First-principles data

## InGaZnO4 [P2/m], interstitial F, with its cations ordered, net spin 1 μB at charge 0 and 0 μB at charge -1
HISS results
remark: one vibration describes it poorly; such values missed their lab check
effective vibrational quantum ħΩ at charge 0 along the generalized coordinate Q between charge states 0 and -1: 22 meV
dimensionless Huang–Rhys coupling constant S for the defect relaxing in charge state -1 from its charge 0 geometry: 69
effective vibrational quantum ħΩ at charge -1 along the generalized coordinate Q between charge states 0 and -1: 28 meV

## baddeleyite-type HfO<sub>2</sub>, Ba incorporated on the Hf sublattice (Ba<sub>Hf</sub>), spin magnetic moments of 0 and 1 μB in charge states 0 and -1, respectively
HSE06 results
remark: one charge is never the lowest (negative U); such values missed their lab check
effective vibrational quantum ħΩ at charge 0 along the generalized coordinate Q between charge states 0 and -1: 45 meV
lattice relaxation energy in charge state -1, starting from the relaxed structure of charge state 0: 4.03 eV
dimensionless Huang–Rhys coupling constant S for the defect relaxing in charge state -1 from its charge 0 geometry: 130
effective vibrational quantum ħΩ at charge -1 along the generalized coordinate Q between charge states 0 and -1: 29 meV

## α-quartz SiO<sub>2</sub> [P3<sub>2</sub>21], Au interstitial (Au<sub>i</sub>), spin magnetic moments of 1 and 0 μB in charge states +2 and +1, respectively
r2SCAN results
remark: one charge would lose its carrier to a band; such values missed their lab check
effective vibrational quantum ħΩ at charge +2 along the generalized coordinate Q between charge states +2 and +1: 27 meV
lattice relaxation energy in charge state +1, starting from the relaxed structure of charge state +2: 1.06 eV
dimensionless Huang–Rhys coupling constant S for the defect relaxing in charge state +1 from its charge +2 geometry: 30
effective vibrational quantum ħΩ at charge +1 along the generalized coordinate Q between charge states +2 and +1: 27 meV
luminescence band width at 0 K for capture of an electron by the defect with charge +2: 0.60 eV